First-principles data

[ωB97M-V//ωB97X-D3(BJ)] gas-phase dissociation InCl(NEt2) → In(NEt2) + Cl (remark: not checked against measurements): BDE at 0 K = 2.47 eV